* ordered Sr2Cu2Te0.5S0.5Se2 in P-1: PBEsol0 calculated E_g 2.58 eV